Simulation summary

MS0 gives B7N5P2 in R3m a mean density of states in a window of roughly ±0.4 eV centred on EF of 0.030 states/eV per atom. r2SCAN+rVV10 predicts that intermetallic ScCu3Ga2 in P63/mmc has a mean density of states in a window of roughly ±0.4 eV centred on EF of 0.346 states/eV per atom.